Simulation summary

1. titanium dioxide (TiO2) (space group I41/amd), anatase, [100] shear on (010) under otherwise stress-free conditions: DFT (r2SCAN) length of the most stretched Ti–O bond at 0% shear strain 1.933 Å, length of the most stretched Ti–O bond at 1.4% shear strain 1.933 Å, length of the most stretched Ti–O bond at 3.5% shear strain 1.933 Å, length of the most stretched Ti–O bond at 7% shear strain 1.936 Å, length of the most stretched Ti–O bond at 10.5% shear strain 1.941 Å, length of the most stretched Ti–O bond at 14% shear strain 1.948 Å